Ru(hfac)(CO)2* → Ru(CO)2* + hfac* on the Ru(0001) surface, hfac: hexafluoroacetylacetonate / harmonic transition-state theory on optB88-vdW//rev-vdW-DF2 (remark: the same calculation in rev-vdW-DF2 missed its lab check on barriers; a ligand is bound by another atom than usual; the saddle has no imaginary mode on a rigid slab; the barrier may be too low, as DFT didn't follow the whole path) / log₁₀(k_−1/s⁻¹), reverse step, per site with θ = 1 for each reacting adsorbate, T = 300 °C 8.7
elementary step CH3OH* → CH3* + OH* on Ir(211) at an F precoverage of 12.8 nm⁻², 1.09 nm² cell / harmonic transition-state theory on optB88-vdW//rev-vdW-DF2 (remark: the same calculation in rev-vdW-DF2 missed its lab check on clean surfaces' barriers; the layer rearranges into a higher form than its reference, and a lower one may exist; the barrier may be far too high, as the path may not begin at the reactant's lowest pose) / log₁₀(k_−1/s⁻¹), reverse step, per site with θ = 1 for each reacting adsorbate, T = 300 °C 5.7